Calculated properties

| compound | system | functional | remark | result |
|---|---|---|---|---|
| amorphous 5:1:6 indium-gallium-zinc oxide | H atom (neighbours Zn at 1.82 Å (which has 4 O), Zn at 1.83 Å (3 O), In at 2.23 Å (5 O); nearest O at 2.44 and 2.50 Å; H at 2.23 Å) at an O vacancy holding two H (charge 0; as two H on metals; the missing O was bonded to 1 In and 3 Zn; nearest metals Zn at 1.9 Å, Zn at 1.9 Å, In at 2.1 Å, Zn at 2.2 Å and In at 3.6 Å) | r²SCAN | such values missed their lab check, which had only other elements; a learned potential made the glass | ²H quadrupole coupling constant C_Q 0.037 MHz; electric field gradient asymmetry parameter 0.77 |
| Pca2_1 Hf0.5Zr0.5O2 (011) slab in vacuum (8 cation layers) | polar axis c, Hf and Zr in alternate planes, with 2 × (O replaced by 2 F) on each face per 37 Å² cell | r2SCAN+rVV10 | not checked against measurements | parent bulk phase energy with the monoclinic (P21/c) bulk set to zero 38.7 meV per cation; E_vac(P+ face) − E_vac(P− face) -1.66 eV |